Relaxed structures from a DFT study of an O vacancy near the interface of amorphous SiO2 on monolayer MoS2

They can include metastable forms and reference structures, such as a clean host or a free molecule. Learned potentials proposed many of the starting structures, and made any amorphous part.

A periodic cell (H8Mo16O85S32Si41, charge +2), relaxed in r2SCAN+rVV10:
182
Lattice="12.6898 0 0 0 10.9897 0 0 0 22.2049" pbc="T T T"
S 2.346 2.73 1.472
S 5.526 2.724 1.469
S 8.7 2.72 1.472
S 11.867 2.725 1.472
S 0.763 5.476 1.477
S 3.933 5.467 1.47
S 7.112 5.469 1.474
S 10.289 5.472 1.477
S 2.35 8.219 1.506
S 5.526 8.222 1.473
S 8.702 8.235 1.484
S 11.863 8.219 1.482
S 0.758 10.972 1.481
S 3.932 10.97 1.47
S 7.11 10.969 1.475
S 10.282 10.964 1.477
Mo 0.765 1.812 3.031
Mo 3.937 1.814 3.023
Mo 7.111 1.811 3.03
Mo 10.284 1.807 3.032
Mo 2.35 4.557 3.033
Mo 5.522 4.554 3.025
Mo 8.701 4.552 3.027
Mo 11.869 4.558 3.029
Mo 0.758 7.301 3.041
Mo 3.943 7.297 3.029
Mo 7.118 7.305 3.025
Mo 10.278 7.303 3.035
Mo 2.349 10.063 3.037
Mo 5.52 10.058 3.028
Mo 8.693 10.053 3.037
Mo 11.867 10.052 3.038
S 2.353 2.725 4.588
S 5.522 2.727 4.585
S 8.698 2.723 4.59
S 11.871 2.733 4.577
S 0.76 5.469 4.596
S 3.94 5.468 4.586
S 7.112 5.469 4.58
S 10.278 5.467 4.586
S 2.355 8.222 4.589
S 5.53 8.216 4.573
S 8.691 8.217 4.593
S 11.862 8.219 4.597
S 0.762 10.975 4.597
S 3.936 10.982 4.584
S 7.103 10.973 4.591
S 10.275 10.964 4.584
H 4.871 8.784 6.811
H 11.747 6.645 7.109
O 11.03 1.356 7.184
O 4.601 9.495 7.403
H 10.889 0.453 7.488
O 10.985 3.93 7.694
O 11.012 6.615 7.732
H 10.243 8.328 7.665
O 9.728 9.151 7.737
O 0.621 2.647 7.934
O 7.2 9.837 7.99
Si 11.675 2.521 8.083
Si 5.668 10.073 8.459
Si 10.844 5.253 8.618
O 5.297 0.635 8.711
Si 8.444 9.084 8.711
O 3.11 2.123 8.871
O 8.049 7.568 9.115
Si 1.557 2.311 9.223
O 9.368 5.304 9.269
O 5.535 3.116 9.435
Si 4.578 1.826 9.501
O 6.655 5.406 9.482
O 11.419 2.245 9.688
O 12.015 5.166 9.737
Si 8.069 6.121 9.794
O 0.954 0.918 9.869
O 5.564 9.319 9.898
O 8.746 9.849 10.106
Si 5.565 4.503 10.246
O 4.081 5.133 10.199
O 1.342 3.487 10.344
O 1.675 6.089 10.411
Si 12.161 1.077 10.534
O 11.216 10.752 10.496
Si 0.606 4.892 10.661
O 3.751 7.64 10.785
Si 3.166 6.175 10.995
Si 9.688 10.711 11.047
O 9.113 1.247 11.142
O 4.424 1.558 11.105
Si 4.569 8.963 11.086
O 8.129 6.097 11.425
O 3.49 10.138 11.363
O 5.859 4.373 11.852
O 10.588 6.01 11.995
Si 3.748 0.542 12.145
O 12.438 1.47 12.095
O 9.158 3.686 12.188
O 0.226 5.012 12.258
O 6.99 2.147 12.435
Si 8.618 2.171 12.37
Si 9.174 5.31 12.359
O 5.499 8.791 12.438
O 3.135 5.879 12.622
O 0.799 10.088 12.587
O 9.654 10.091 12.56
O 2.385 1.178 12.717
O 12.592 7.617 12.779
Si 11.928 6.14 12.879
Si 0.865 0.685 12.955
Si 6.072 3.325 13.05
O 4.773 0.154 13.371
Si 0.761 8.765 13.496
Si 5.784 9.914 13.561
O 9.079 1.377 13.735
O 4.676 2.832 13.738
O 2.291 8.187 13.706
O 7.301 10.35 13.74
Si 8.882 10.753 13.821
O 8.922 5.609 13.928
Si 2.746 6.659 13.959
O 6.898 3.967 14.308
O 11.482 5.984 14.437
O 0.53 0.855 14.53
O 1.624 5.991 14.916
O 4.156 6.699 14.891
O 5.404 9.124 15.003
O 0.2 9.235 14.966
Si 9.985 6.056 15.052
O 9.464 10.153 15.194
Si 4.122 2.914 15.259
O 2.8 3.807 15.304
O 9.425 7.518 15.484
Si 5.175 7.676 15.54
Si 0.436 10.687 15.654
O 3.734 1.451 15.853
Si 6.816 3.737 15.91
Si 1.8 4.827 16.04
O 5.235 3.579 16.233
Si 9.302 8.934 16.225
O 10.011 5.064 16.327
O 7.606 2.397 16.388
O 1.882 10.647 16.437
O 0.484 4.003 16.531
O 12.007 0.145 16.688
O 7.444 4.989 16.742
O 5.866 7.344 16.914
O 7.806 9.091 16.924
Si 2.725 0.928 16.981
O 10.46 8.974 17.318
O 9.71 1.18 17.424
O 2.447 5.501 17.379
Si 8.904 4.957 17.498
O 1.819 2.05 17.647
Si 8.443 2.12 17.755
Si 11.211 0.858 17.893
Si 0.587 3.092 17.894
Si 6.719 8.422 17.89
O 3.648 0.269 18.198
O 11.967 2.244 18.273
O 9.002 3.558 18.298
O 5.404 9.326 18.371
O 9.135 6.213 18.463
Si 3.899 9.748 18.498
O 12.629 8.608 18.745
O 7.441 1.41 18.809
O 2.723 8.759 18.752
Si 11.089 9.155 18.792
Si 2.121 5.289 18.972
O 1.019 4.092 19.09
O 11.152 10.754 19.106
O 7.395 7.905 19.233
Si 1.287 8.225 19.543
O 1.467 6.64 19.585
H 7.667 1.414 19.743
O 3.52 4.954 19.693
Si 8.86 7.249 19.671
O 10.078 8.329 19.762
H 3.556 4.852 20.649
O 1.282 9.012 20.925
O 8.754 6.554 21.098
H 7.964 6.122 21.442
H 1.713 8.679 21.735

A periodic cell (H8Mo16O85S32Si41, charge +2), relaxed in r2SCAN+rVV10:
182
Lattice="12.6898 0 0 0 10.9897 0 0 0 22.2049" pbc="T T T"
S 2.664 2.689 1.511
S 5.831 2.687 1.522
S 8.999 2.681 1.509
S 12.178 2.684 1.497
S 1.082 5.436 1.502
S 4.248 5.436 1.523
S 7.406 5.426 1.528
S 10.585 5.43 1.5
S 2.672 8.179 1.522
S 5.828 8.184 1.519
S 8.997 8.186 1.51
S 12.178 8.177 1.503
S 1.08 10.928 1.51
S 4.247 10.93 1.516
S 7.41 10.93 1.517
S 10.586 10.923 1.499
Mo 12.176 4.521 3.044
Mo 10.584 7.262 3.047
Mo 12.176 10.01 3.049
Mo 1.073 1.774 3.055
Mo 4.243 1.772 3.067
Mo 7.419 1.769 3.069
Mo 10.59 1.766 3.052
Mo 2.657 4.518 3.064
Mo 5.825 4.514 3.078
Mo 9.005 4.513 3.06
Mo 1.074 7.268 3.053
Mo 4.247 7.267 3.075
Mo 7.419 7.266 3.061
Mo 2.661 10.012 3.067
Mo 5.828 10.015 3.073
Mo 9 10.01 3.059
S 2.654 2.687 4.615
S 5.831 2.681 4.623
S 9.015 2.682 4.611
S 12.176 2.694 4.583
S 1.066 5.435 4.606
S 4.24 5.431 4.625
S 7.424 5.432 4.616
S 10.593 5.434 4.598
S 2.654 8.182 4.618
S 5.838 8.183 4.62
S 9.006 8.176 4.603
S 12.172 8.179 4.601
S 1.067 10.932 4.607
S 4.242 10.934 4.617
S 7.422 10.927 4.619
S 10.591 10.921 4.59
O 10.999 1.535 7.062
H 10.593 0.762 7.47
O 4.416 9.446 7.473
H 10.041 8.353 7.646
H 4.281 8.501 7.583
O 9.46 9.134 7.604
O 10.899 4.115 7.666
O 0.526 2.828 7.884
O 11.011 6.795 7.863
H 11.918 7.113 7.919
Si 11.585 2.697 8.036
O 7.007 9.891 7.973
Si 5.489 10.119 8.503
O 5.114 0.695 8.601
Si 10.762 5.386 8.681
Si 8.246 9.111 8.683
O 2.986 2.224 8.799
O 7.838 7.6 9.088
Si 1.439 2.407 9.181
O 9.243 5.401 9.215
Si 4.428 1.868 9.474
O 5.411 3.141 9.461
O 6.519 5.413 9.495
O 11.27 2.326 9.593
O 0.796 0.99 9.713
O 11.954 5.248 9.761
Si 7.92 6.161 9.797
O 5.448 9.422 9.955
O 8.642 9.868 10.044
O 1.218 3.528 10.343
Si 5.469 4.503 10.33
Si 12.017 1.136 10.425
O 3.971 5.099 10.383
O 11.071 10.814 10.367
O 1.613 6.12 10.523
Si 0.524 4.939 10.731
O 3.726 7.63 10.709
O 4.236 1.524 11.037
Si 9.571 10.736 11.008
O 8.984 1.264 11.102
Si 3.102 6.221 11.145
Si 4.459 8.974 11.145
O 8.019 6.136 11.41
O 3.325 10.105 11.372
O 5.871 4.367 11.899
O 12.313 1.536 11.964
O 10.455 5.934 11.983
Si 3.606 0.523 12.132
O 8.977 3.683 12.175
O 0.102 5.017 12.305
O 6.859 2.095 12.436
Si 8.484 2.149 12.367
Si 9.017 5.303 12.368
O 5.354 8.792 12.487
O 0.561 10.118 12.474
O 9.576 10.098 12.503
O 2.225 1.162 12.661
O 12.359 7.633 12.706
O 3.084 6.075 12.771
Si 0.688 0.707 12.864
Si 11.766 6.139 12.899
Si 5.993 3.292 13.097
O 4.684 0.188 13.301
Si 0.488 8.814 13.426
Si 5.658 9.92 13.623
O 7.202 10.354 13.643
O 8.993 1.347 13.702
O 4.549 2.868 13.703
O 2.003 8.289 13.72
Si 8.773 10.717 13.789
O 8.754 5.631 13.918
Si 2.615 6.843 14.124
O 0.278 0.914 14.405
O 6.836 3.838 14.381
O 11.306 6.001 14.447
O 12.508 9.318 14.831
O 1.456 6.041 14.954
Si 9.805 6.045 15.071
O 3.883 7.056 15.126
O 5.295 9.307 15.073
Si 3.978 2.881 15.225
O 9.356 10.1 15.151
O 2.789 3.939 15.312
Si 0.143 10.748 15.531
O 3.422 1.428 15.646
O 9.266 7.483 15.569
Si 6.716 3.604 15.98
Si 4.674 8.149 16.017
Si 1.713 4.869 16.051
O 5.142 3.338 16.27
O 9.825 4.98 16.287
Si 9.227 8.935 16.259
O 1.576 10.62 16.284
O 7.572 2.299 16.461
O 0.467 3.93 16.544
O 11.736 0.274 16.555
Si 2.577 0.772 16.849
O 7.285 4.858 16.853
O 5.895 7.461 16.89
O 7.85 9.189 17.102
O 10.504 8.953 17.241
O 2.321 5.541 17.41
Si 8.784 4.878 17.519
O 9.565 1.067 17.716
O 1.773 1.908 17.671
O 3.585 10.963 17.828
Si 11.137 0.834 17.933
Si 8.324 2.073 17.892
Si 0.584 2.999 17.894
Si 3.902 9.371 17.918
Si 6.676 8.447 17.953
O 11.921 2.21 18.304
O 8.928 3.511 18.372
O 9.117 6.12 18.478
O 5.443 9.365 18.546
O 12.646 8.443 18.712
O 2.695 8.665 18.749
Si 11.144 9.066 18.711
H 6.685 0.845 18.822
O 7.292 1.561 19.031
Si 2.083 5.242 18.997
O 1.034 3.993 19.1
O 11.304 10.656 19.073
H 4.083 4.309 19.324
O 7.408 7.84 19.264
Si 1.346 8.137 19.503
Si 8.873 7.222 19.627
O 1.472 6.546 19.734
O 10.102 8.29 19.703
O 3.481 4.923 19.753
O 1.27 8.835 20.98
H 1.035 9.767 20.986
O 8.82 6.548 21.105
H 8.203 5.816 21.192

A periodic cell (H8Mo16O85S32Si41, charge +1, net moment 1 μB), relaxed in r2SCAN+rVV10:
182
Lattice="12.6898 0 0 0 10.9897 0 0 0 22.2049" pbc="T T T"
S 0.727 0.03 1.473
S 3.901 0.03 1.466
S 7.077 0.029 1.472
S 10.249 0.024 1.472
S 2.316 2.78 1.467
S 5.495 2.775 1.467
S 8.668 2.771 1.47
S 11.835 2.776 1.467
S 0.732 5.526 1.473
S 3.902 5.517 1.469
S 7.079 5.517 1.473
S 10.256 5.522 1.474
S 2.32 8.268 1.5
S 5.494 8.272 1.47
S 8.669 8.283 1.478
S 11.833 8.269 1.476
Mo 0.733 1.862 3.025
Mo 3.905 1.863 3.019
Mo 7.079 1.861 3.027
Mo 10.252 1.857 3.028
Mo 2.318 4.607 3.03
Mo 5.491 4.603 3.024
Mo 8.67 4.602 3.025
Mo 11.837 4.609 3.026
Mo 3.911 7.348 3.027
Mo 0.727 7.351 3.036
Mo 7.085 7.355 3.021
Mo 10.247 7.353 3.03
Mo 2.317 10.113 3.032
Mo 5.488 10.107 3.026
Mo 8.661 10.101 3.032
Mo 11.835 10.102 3.032
S 0.73 0.035 4.591
S 3.903 0.042 4.58
S 7.072 0.031 4.588
S 10.242 0.023 4.579
S 2.321 2.774 4.583
S 5.49 2.775 4.583
S 8.668 2.773 4.587
S 11.84 2.784 4.57
S 0.729 5.52 4.592
S 3.908 5.519 4.584
S 7.081 5.52 4.579
S 10.247 5.519 4.584
S 2.322 8.273 4.585
S 5.499 8.266 4.571
S 8.659 8.267 4.588
S 11.83 8.27 4.592
H 4.775 8.807 6.866
O 11.141 1.36 7.133
H 11.883 6.713 7.28
O 4.575 9.597 7.378
H 10.839 0.518 7.49
O 11.019 3.947 7.687
H 10.236 8.332 7.655
O 9.699 9.143 7.693
O 11.064 6.63 7.781
O 0.665 2.685 7.937
O 7.179 9.816 7.97
Si 11.72 2.54 8.066
Si 5.659 10.08 8.473
Si 10.877 5.252 8.645
Si 8.429 9.073 8.692
O 5.338 0.643 8.774
O 3.135 2.105 8.893
O 8.063 7.553 9.098
Si 1.58 2.3 9.232
O 9.385 5.3 9.257
O 5.537 3.134 9.472
O 6.669 5.401 9.501
Si 4.597 1.832 9.555
O 11.423 2.229 9.651
O 0.949 0.896 9.819
O 12.047 5.135 9.756
Si 8.086 6.115 9.8
O 5.546 9.257 9.862
O 8.739 9.851 10.072
Si 5.585 4.513 10.301
O 4.107 5.149 10.29
O 1.356 3.451 10.373
Si 12.16 1.054 10.496
O 1.697 6.055 10.463
O 11.205 10.737 10.452
Si 0.63 4.861 10.703
O 3.721 7.655 10.811
Si 9.683 10.701 11.028
O 9.119 1.24 11.118
Si 3.176 6.185 11.089
Si 4.577 8.96 11.099
O 4.432 1.581 11.152
O 3.52 10.164 11.333
O 8.163 6.102 11.424
O 5.925 4.373 11.893
O 12.443 1.452 12.048
O 10.607 5.966 12.002
Si 3.769 0.532 12.178
O 9.151 3.668 12.169
O 0.231 4.965 12.29
O 6.993 2.117 12.421
Si 8.62 2.149 12.36
Si 9.184 5.288 12.366
O 5.519 8.807 12.424
O 9.649 10.074 12.53
O 0.778 10.064 12.553
O 2.379 1.152 12.711
O 3.147 5.92 12.704
O 12.58 7.59 12.763
Si 0.857 0.659 12.924
Si 11.939 6.109 12.9
Si 6.096 3.294 13.075
O 4.771 0.127 13.4
Si 0.743 8.746 13.481
Si 5.773 9.865 13.633
O 9.098 1.353 13.714
O 4.678 2.831 13.731
O 2.262 8.205 13.722
O 7.299 10.358 13.717
Si 8.873 10.726 13.804
O 8.928 5.572 13.932
Si 2.794 6.711 14.071
O 6.943 3.866 14.348
O 0.483 0.848 14.484
O 11.481 5.958 14.451
O 1.603 6.009 14.95
O 0.125 9.234 14.925
O 4.105 6.768 15.029
O 5.415 9.077 15.022
Si 9.981 6.029 15.063
Si 4.105 2.904 15.247
O 9.491 10.121 15.159
O 2.799 3.816 15.289
Si 5.552 7.456 15.304
O 9.434 7.489 15.495
Si 0.38 10.681 15.608
O 3.679 1.438 15.799
Si 6.813 3.67 15.951
Si 1.806 4.829 16.043
O 5.227 3.521 16.242
Si 9.314 8.921 16.212
O 10.005 5.025 16.329
O 1.817 10.634 16.391
O 7.585 2.327 16.459
O 0.495 3.981 16.535
O 11.955 0.163 16.636
O 7.447 4.913 16.785
Si 2.696 0.886 16.934
O 5.919 7.326 16.908
O 7.854 9.114 16.934
O 10.503 8.956 17.284
O 2.458 5.449 17.405
O 9.684 1.107 17.515
Si 8.914 4.907 17.514
O 1.821 2.008 17.654
Si 8.433 2.076 17.82
Si 6.732 8.377 17.834
Si 11.216 0.827 17.899
Si 0.595 3.061 17.889
O 3.643 0.182 18.096
O 11.965 2.219 18.268
O 9.036 3.511 18.32
O 5.462 9.32 18.386
Si 3.938 9.659 18.357
O 9.167 6.152 18.487
O 2.758 8.674 18.635
O 12.674 8.537 18.69
Si 11.142 9.107 18.75
O 7.426 1.42 18.904
Si 2.133 5.235 18.985
O 1.013 4.051 19.103
O 11.238 10.701 19.094
O 7.444 7.901 19.195
Si 1.352 8.183 19.467
O 1.509 6.598 19.614
Si 8.884 7.244 19.642
O 3.517 4.864 19.725
O 10.135 8.29 19.732
H 7.726 1.304 19.808
H 3.531 4.768 20.682
O 1.369 9.022 20.829
O 8.762 6.596 21.102
H 7.967 6.126 21.374
H 1.777 8.686 21.644

A periodic cell (H8Mo16O85S32Si41, charge +1, net moment 1 μB), relaxed in r2SCAN+rVV10:
182
Lattice="12.6898 0 0 0 10.9897 0 0 0 22.2049" pbc="T T T"
S 2.385 2.747 1.476
S 5.563 2.741 1.476
S 8.736 2.738 1.476
S 11.904 2.742 1.473
S 0.802 5.493 1.478
S 3.971 5.486 1.478
S 7.146 5.485 1.482
S 10.323 5.489 1.477
S 2.393 8.237 1.505
S 5.563 8.24 1.48
S 11.901 8.236 1.481
S 8.736 8.252 1.486
S 0.798 10.987 1.481
S 3.97 10.987 1.477
S 7.146 10.986 1.48
S 10.318 10.981 1.478
Mo 0.802 1.829 3.033
Mo 3.974 1.83 3.03
Mo 7.149 1.828 3.035
Mo 10.32 1.824 3.034
Mo 2.386 4.574 3.038
Mo 5.559 4.571 3.034
Mo 8.738 4.569 3.032
Mo 11.906 4.576 3.029
Mo 0.797 7.32 3.041
Mo 3.98 7.316 3.037
Mo 7.155 7.322 3.031
Mo 10.316 7.321 3.036
Mo 2.387 10.079 3.041
Mo 5.558 10.076 3.035
Mo 8.73 10.069 3.04
Mo 11.904 10.069 3.037
S 0.797 0.002 4.598
S 3.972 0.009 4.591
S 7.142 0 4.596
S 2.388 2.742 4.592
S 5.56 2.742 4.592
S 8.737 2.74 4.594
S 11.908 2.75 4.578
S 0.796 5.488 4.597
S 3.975 5.486 4.593
S 7.15 5.487 4.587
S 10.317 5.485 4.587
S 2.389 8.24 4.594
S 5.568 8.234 4.581
S 8.73 8.235 4.595
S 11.9 8.236 4.597
S 10.313 10.98 4.584
H 4.856 8.771 6.82
H 11.74 6.655 7.124
O 11.026 1.379 7.178
O 4.572 9.462 7.428
H 10.876 0.48 7.487
O 10.979 3.949 7.703
H 10.216 8.307 7.669
O 9.695 9.127 7.727
O 11.011 6.628 7.753
O 0.613 2.667 7.936
O 7.172 9.818 7.982
Si 11.668 2.539 8.087
Si 5.646 10.062 8.468
Si 10.843 5.266 8.639
O 5.273 0.628 8.694
Si 8.417 9.073 8.711
O 3.096 2.124 8.868
O 8.023 7.561 9.133
Si 1.544 2.316 9.226
O 9.364 5.315 9.284
O 5.52 3.106 9.434
Si 4.561 1.816 9.5
O 6.65 5.386 9.498
O 11.408 2.251 9.686
O 12.02 5.175 9.748
O 0.934 0.917 9.849
Si 8.055 6.115 9.816
O 5.563 9.333 9.917
O 8.727 9.856 10.09
O 4.071 5.118 10.222
Si 5.554 4.485 10.262
O 1.331 3.485 10.352
O 1.679 6.085 10.448
Si 12.145 1.074 10.526
O 11.195 10.752 10.472
Si 0.604 4.893 10.685
O 3.766 7.628 10.767
Si 3.174 6.173 11.029
Si 9.671 10.71 11.039
O 9.102 1.247 11.132
O 4.407 1.537 11.097
Si 4.565 8.955 11.102
O 8.118 6.089 11.443
O 3.474 10.121 11.362
O 5.849 4.345 11.861
O 10.576 5.986 12.008
Si 3.733 0.525 12.146
O 12.424 1.461 12.083
O 9.139 3.674 12.19
O 0.214 5.002 12.276
O 6.977 2.125 12.431
Si 8.604 2.158 12.372
Si 9.16 5.296 12.382
O 5.485 8.778 12.453
O 9.637 10.083 12.543
O 0.772 10.074 12.571
O 2.364 1.163 12.696
O 3.165 5.903 12.655
O 12.557 7.609 12.784
Si 11.911 6.128 12.902
Si 0.845 0.669 12.953
Si 6.056 3.295 13.062
O 4.763 0.14 13.361
Si 0.726 8.761 13.502
Si 5.766 9.899 13.586
O 9.072 1.358 13.727
O 4.671 2.786 13.745
O 2.253 8.181 13.705
O 7.289 10.339 13.73
Si 8.87 10.733 13.819
O 8.911 5.589 13.946
Si 2.739 6.671 13.997
O 6.888 3.947 14.305
O 0.505 0.848 14.515
O 11.464 5.963 14.454
O 1.61 5.959 14.909
O 4.114 6.752 14.958
O 5.38 9.142 15.021
O 0.158 9.243 14.956
Si 9.968 6.046 15.078
O 9.469 10.133 15.177
Si 4.106 2.854 15.272
O 2.797 3.77 15.264
O 9.417 7.51 15.49
Si 5.118 7.731 15.639
Si 0.432 10.689 15.659
O 3.731 1.402 15.868
Si 6.802 3.723 15.909
Si 1.806 4.782 16.023
O 5.225 3.54 16.233
Si 9.292 8.93 16.234
O 9.985 5.049 16.346
O 7.61 2.393 16.38
O 1.867 10.623 16.415
O 0.487 3.972 16.521
O 11.984 0.158 16.668
O 7.418 4.976 16.742
O 5.9 7.348 16.94
O 7.811 9.111 16.92
Si 2.759 0.838 17.035
O 2.487 5.44 17.349
O 10.466 8.969 17.307
O 9.708 1.164 17.448
Si 8.869 4.944 17.513
O 1.818 2.005 17.616
Si 8.435 2.09 17.758
Si 11.218 0.847 17.904
Si 0.612 3.052 17.884
Si 6.692 8.502 17.913
O 3.644 0.251 18.247
O 11.971 2.235 18.28
O 8.947 3.542 18.312
O 5.41 9.393 18.301
O 9.105 6.191 18.483
O 12.656 8.585 18.684
O 2.734 8.776 18.673
O 7.539 1.284 18.834
Si 11.13 9.132 18.77
Si 2.139 5.275 18.942
Si 3.967 9.827 18.976
H 6.692 1.638 19.111
O 1.046 4.066 19.071
O 11.185 10.731 19.102
O 7.422 7.955 19.23
Si 1.365 8.238 19.442
O 1.488 6.63 19.524
O 3.533 4.929 19.684
Si 8.863 7.276 19.658
O 10.121 8.305 19.747
H 3.549 4.904 20.645
O 1.229 8.953 20.877
O 8.746 6.6 21.105
H 7.955 6.127 21.382
H 1.801 8.703 21.616

A periodic cell (H8Mo16O85S32Si41), relaxed in r2SCAN+rVV10:
182
Lattice="12.6898 0 0 0 10.9897 0 0 0 22.2049" pbc="T T T"
S 2.53 2.731 1.411
S 5.71 2.726 1.413
S 8.882 2.722 1.415
S 12.05 2.726 1.411
S 0.948 5.475 1.415
S 4.119 5.469 1.417
S 7.29 5.465 1.426
S 10.471 5.47 1.418
S 2.541 8.22 1.438
S 5.71 8.221 1.415
S 8.882 8.228 1.418
S 12.047 8.216 1.417
S 0.944 10.97 1.414
S 4.117 10.97 1.409
S 7.292 10.968 1.414
S 10.464 10.963 1.412
Mo 0.948 1.811 2.969
Mo 4.12 1.813 2.963
Mo 7.295 1.809 2.972
Mo 10.467 1.806 2.971
Mo 2.532 4.557 2.975
Mo 5.705 4.552 2.975
Mo 8.885 4.552 2.973
Mo 12.053 4.558 2.97
Mo 0.944 7.302 2.976
Mo 4.127 7.301 2.974
Mo 7.3 7.305 2.969
Mo 10.463 7.302 2.973
Mo 8.877 10.05 2.973
Mo 12.051 10.05 2.97
Mo 2.534 10.062 2.974
Mo 5.703 10.057 2.97
S 2.534 2.724 4.527
S 5.705 2.721 4.529
S 8.884 2.72 4.532
S 12.053 2.731 4.517
S 0.944 5.472 4.534
S 4.12 5.47 4.531
S 7.297 5.47 4.528
S 10.465 5.47 4.529
S 2.536 8.224 4.529
S 5.714 8.219 4.521
S 8.878 8.218 4.532
S 12.047 8.219 4.533
S 0.944 10.973 4.532
S 4.117 10.984 4.521
S 7.289 10.968 4.531
S 10.46 10.959 4.518
H 4.874 8.764 6.875
O 11.017 1.441 7.082
H 11.784 6.793 7.341
O 4.636 9.607 7.27
H 10.674 0.614 7.437
O 10.878 4.012 7.694
O 10.939 6.693 7.792
H 10.154 8.407 7.75
O 9.621 9.219 7.803
O 0.526 2.767 7.922
Si 11.585 2.601 8.049
O 7.155 9.982 8.098
Si 5.583 10.159 8.462
O 5.161 0.709 8.69
Si 10.742 5.314 8.658
O 2.997 2.212 8.848
Si 8.348 9.137 8.801
O 7.901 7.607 9.087
Si 1.444 2.376 9.215
O 9.236 5.364 9.236
Si 4.449 1.889 9.515
O 5.411 3.177 9.473
O 6.505 5.454 9.495
O 11.279 2.238 9.617
O 0.831 0.953 9.773
O 11.924 5.2 9.757
Si 7.927 6.165 9.789
O 5.389 9.322 9.824
O 8.685 9.783 10.243
Si 5.467 4.538 10.34
O 1.201 3.503 10.372
O 3.972 5.129 10.414
Si 12.049 1.088 10.474
O 1.585 6.092 10.519
O 11.131 10.744 10.476
Si 0.494 4.918 10.73
O 3.638 7.652 10.776
O 4.266 1.584 11.089
Si 4.454 8.981 11.081
Si 9.644 10.691 11.141
O 9.082 1.234 11.181
Si 3.059 6.22 11.173
O 3.366 10.158 11.321
O 8.005 6.135 11.405
O 5.895 4.38 11.906
O 12.341 1.525 12.009
O 10.435 5.969 11.967
Si 3.64 0.538 12.144
O 9.015 3.695 12.2
O 0.065 5.023 12.307
O 6.908 2.1 12.377
Si 8.532 2.156 12.395
Si 9.011 5.322 12.364
O 5.423 8.829 12.371
O 0.614 10.114 12.508
O 2.256 1.163 12.692
O 12.339 7.658 12.668
O 9.665 10.124 12.668
O 3.021 6.032 12.789
Si 0.725 0.701 12.903
Si 11.746 6.169 12.881
Si 6.039 3.275 13.072
O 4.7 0.159 13.308
Si 0.483 8.798 13.438
Si 5.681 9.885 13.592
O 7.216 10.385 13.604
O 4.611 2.808 13.666
O 8.982 1.389 13.772
O 1.96 8.225 13.764
O 8.736 5.681 13.906
Si 8.76 10.758 13.88
Si 2.619 6.799 14.175
O 0.308 0.895 14.446
O 6.894 3.777 14.371
O 11.278 6.076 14.432
O 12.466 9.308 14.827
O 1.49 5.961 15.034
O 5.318 9.161 14.975
Si 9.774 6.128 15.055
O 3.887 7.025 15.128
Si 4.042 2.783 15.187
O 2.88 3.869 15.247
O 9.222 10.188 15.31
Si 5.466 7.522 15.389
O 3.453 1.335 15.565
O 9.231 7.566 15.554
Si 0.168 10.709 15.552
Si 6.763 3.554 15.975
Si 1.857 4.774 16.081
O 5.209 3.195 16.239
O 9.801 5.068 16.273
O 1.611 10.521 16.261
Si 9.135 8.959 16.353
O 7.694 2.315 16.494
O 11.79 0.23 16.612
O 0.671 3.787 16.635
Si 2.71 0.593 16.782
O 7.257 4.844 16.843
O 7.736 9.145 17.21
O 10.424 8.966 17.317
O 2.557 5.402 17.411
O 5.234 8.18 17.43
Si 8.754 4.956 17.498
O 3.81 10.693 17.555
O 1.992 1.71 17.723
O 9.721 1.178 17.829
Si 8.444 2.144 17.928
Si 11.271 0.813 18.016
Si 0.849 2.851 17.975
Si 4.211 9.303 18.24
Si 6.613 8.731 18.311
O 12.164 2.11 18.407
O 8.994 3.619 18.374
O 8.998 6.26 18.394
O 0.024 8.434 18.606
Si 11.197 9.031 18.734
O 2.853 8.591 18.756
O 7.345 1.547 18.951
Si 2.272 5.191 18.994
O 11.352 10.609 19.127
O 1.335 3.857 19.157
O 5.549 9.684 19.153
Si 1.411 8.102 19.411
O 7.439 7.957 19.466
O 1.493 6.493 19.57
O 3.7 5.013 19.734
Si 8.898 7.235 19.673
O 10.198 8.22 19.744
H 7.595 1.277 19.836
H 3.717 4.914 20.689
O 1.216 8.865 20.821
O 8.906 6.432 21.068
H 8.114 5.955 21.337
H 1.866 8.727 21.52
